First-principles data

gas-phase reaction Zn(iPr-amd)(C2H5) → Zn(iPr-amd) + C2H5, iPr-amd: N,N'-diisopropylacetamidinate by rev-vdW-DF2//PBE0-D3(BJ) (remark: not checked against measurements) => ΔrH(298 K) 270.0 kJ mol⁻¹
gas-phase reaction AlEt3 → AlHEt2 + C2H4 by CCSD(T)//PBE0-D3(BJ) (remark: not checked against measurements) => ΔH_rxn at 298 K 115.3 kJ mol⁻¹
bimolecular oxidative-addition reaction between RhCl(PF3)(g) and HI(g) producing RhHClI(PF3)(g) by PBE0-D3(BJ)//ωB97X-D3(BJ) (remark: the same calculation in ωB97M-V missed its lab check on transition metals' reaction enthalpies) => ΔrH(298 K) -162.3 kJ mol⁻¹
the gas-phase reaction Ti(vinyl)(NMe2)3 → TiH(NMe2)3 + C2H2 by PBE0-D3(BJ) (remark: not checked against measurements) => ΔH_rxn at 298 K 201.1 kJ mol⁻¹, ΔS_rxn at 298 K and 1 bar 134 J/(mol K)
gas-phase reaction Ta(NtBu)(NMe2)3 + H2O → Ta(NtBu)(NMe2)2(OH) + HNMe2 by CCSD(T)//PBE0-D3(BJ) (remark: not checked against measurements) => ΔH_rxn at 298 K -43.0 kJ mol⁻¹
the gas-phase reaction SiCl3F → SiCl2F + Cl by r2SCAN-D4//PBE0-D3(BJ) => ΔrH(298 K) 455.9 kJ mol⁻¹
gas-phase reaction CuCp + H2O → Cu(OH) + CpH by ωB97M(2)//PBE0-D3(BJ) (remark: not checked against measurements) => ΔH_rxn at 298 K 81.0 kJ mol⁻¹
gas-phase reaction Al(N(CH3)2)2(iPr-amd) → Al(N(CH3)2)2 + iPr-amd, iPr-amd: N,N'-diisopropylacetamidinate by optB88-vdW//PBE0-D3(BJ) (remark: not checked against measurements) => ΔrH(298 K) 470.2 kJ mol⁻¹